Crystal	Symmetry	System	Theory	Remark	Result
HfAt4	P-1, #2	neutral vacant Hf site, 30-atom supercell, Hf-rich conditions	rVV10	-	E_form 3.83 eV
Ag2Te3	Immm, #71	(010) surface, slab thickness = 4.3 Å	MS-PBEl	-	work function Φ 3.99 eV
cubic BP	-	Te dopant on a B site, 1 out of 27	HSE06	-	calculated energy separation between the highest filled and lowest empty states 0.000 eV
Rh4YCaGe4	P4/mmm, #123	-	PBEsol	-	density of states within about 0.4 eV of the Fermi energy 0.426 states/eV per atom
IrLi2Na2O4	C2/m, #12	(001) surface, slab thickness = 6.0 Å	r2SCAN+rVV10	doubtful: it includes the strain energy of another functional's geometry	specific surface energy 0.56 J/m2
Ti5Mg	P-6m2, #187	(11-20) surface, slab thickness = 7.3 Å	r2SCAN	-	specific surface energy 1.77 J/m2
CoFe6	R-3m, #166	(0001) surface, slab thickness = 17.0 Å	BEEF-vdW	-	work function Φ 4.24 eV
AlCo5MoTa	Amm2, #38	neutral antisite Co on the Mo sublattice, 32-atom supercell, referenced to the pure elements	r2SCAN	doubtful: the cells may be in different spin or electronic states, so their differences needn't come from the stated change	E_form -1.00 eV